Simulation summary

Q: What does HSE06-D3//r²SCAN+rVV10 give for AlHMe2 adsorbed on α-cristobalite SiO2(101) with 2.4 OSiMe3 and 2.4 OH per nm² (coverage 0.61 per nm², intact) (remark: not checked against measurements; distant slab atoms move, so it may depend on the cell's size; one of several forms of this termination; counts from the monomer, though the vapour can be largely dimers)?
A: The E_ads (negative for stable adsorption) is -1.17 eV.

Task: estimate the rev-vdW-DF2//r²SCAN+rVV10 result for HNEtMe adsorbed on hydroxylated α-Al2O3(0001), with 15.3 bridging OH per nm² (coverage 0.73 × 10¹⁴ cm⁻², molecular state) (remark: not checked against measurements).
Answer: E_ads (negative for stable adsorption) -0.64 eV

Q: What does r²SCAN+rVV10//rev-vdW-DF2 give for RuOF adsorbed on I-precovered Ru(0001) with 5.9 I atoms per nm² (surface cell area 1.02 nm²) (remark: the same calculation in rev-vdW-DF2 missed its lab check on clean surfaces; may be bound too weakly, as this method favours another spin)?
A: The adsorption energy (negative values indicate binding) is -4.26 eV and the shift in adsorption energy vs. the clean surface (positive if weaker) is 1.03 eV.

Task: estimate the r²SCAN+rVV10 in VASP result for MeSH adsorbed on hydroxylated monoclinic ZrO2(-111), with 4.5 bridging OH per nm² (coverage 0.75 × 10¹⁴ cm⁻², molecular state) (remark: not checked against measurements; at best metastable, as a reacted form is lower in r2SCAN+rVV10).
Answer: E_ads (negative for stable adsorption) -0.89 eV

Task: estimate the ωB97M-V//r²SCAN+rVV10 result for RuCpEt(CO)2 adsorbed on Si(100)-(2×1), with one Cl on each dimer atom (coverage 0.85 × 10¹⁴ cm⁻², molecular state) (remark: not checked against measurements).
Answer: E_ads (negative for stable adsorption) -0.55 eV

Task: estimate the rev-vdW-DF2 result for C6H6 adsorbed on Mo(110) precovered with 4.5 CN per nm² (1.12 nm² cell) (remark: this method missed its lab check on clean surfaces; the layer rearranges into a higher form than its reference, and a lower one may exist).
Answer: adsorption energy (negative values indicate binding) -1.82 eV and shift in adsorption energy vs. the clean surface (positive if weaker) 0.70 eV

Task: estimate the rev-vdW-DF2 result for Rh(CH2CHCH2)3 on CO-precovered Rh(111) (5.7 CO/nm²) (surface cell area 1.57 nm²) (remark: this method missed its lab check on clean surfaces).
Answer: adsorption energy (negative values indicate binding) -2.26 eV

Task: estimate the r²SCAN+rVV10//rev-vdW-DF2 result for Al(C2H5)I2 on Al-terminated Al3Ti(110) (remark: the same calculation in rev-vdW-DF2 missed its lab check).
Answer: adsorption energy (negative values indicate binding) -2.15 eV and formation energy taking Al(s), CH4(g), HI(g) and H2(g) as the reference states -2.61 eV